First-principles data

Ca2CoO2Cl2 in I4/mmm, #139; rev-vdW-DF2; net magnetization: 0.3 Bohr magnetons per atom